Computed values

According to DFT (r2SCAN), a (0001) film of Ni2Sn3 (about 12 Å thick, with In for the outermost Sn) (remark: doubtful) has an average DOS within approximately ±0.2 eV of the Fermi level of 0.425 states/eV per atom.

At the DFT (LDA) level, the (110) surface of Sc2AgGa (P4/mmm) (4.7 Å film) shows an average DOS within approximately ±0.2 eV of the Fermi level of 1.259 states/eV per atom.